Calculated properties

| Compound | Space group | System | Method | Remark | Surface energy [J/m^2] |
|---|---|---|---|---|---|
| (100)-oriented MoTi surface | Pm-3m, #221 | - | DFT-r2SCAN | - | 2.22 |
| (10-10)-oriented In7Lu27N35Zr surface | P3, #143 | - | DFT-r2SCAN | - | 2.07 |
| MoS3 | Ama2 | (011) surface | r2SCAN+rVV10 | - | 0.13 |
| (103)-oriented PbPt2SnTi2 surface | P-4m2, #115 | - | r2SCAN+rVV10 | may be polar | 2.05 |
| (021)-oriented As6OS2Sn9 surface | Cm, #8 | - | DFT-r2SCAN | - | 0.36 |
| (111)-oriented Cu2MgY2 surface | P4/mbm, #127 | - | DFT-r2SCAN | - | 1.20 |
| (120)-oriented Mg7O40RhSn15Tl surface | Pm, #6 | - | DFT-r2SCAN | - | 0.92 |
| calcium sulfide (CaS) | P6_3/mmc, #194 | (21-30) slab | DFT-r2SCAN | - | 0.90 |
| (210)-oriented O3RbW surface | Pm-3m, #221 | - | r2SCAN+rVV10 | - | 1.28 |
| (112)-oriented Sb2Sr4Te surface | I-42d, #122 | - | r2SCAN+rVV10 | may be polar | 0.71 |
| (331)-oriented ordered Na0.125Li1.875O surface | F-43m, #216 | - | DFT-r2SCAN | - | 0.67 |
| (102)-oriented BBa2LuN2O2 surface | P4/mmm, #123 | - | DFT-r2SCAN | - | 0.89 |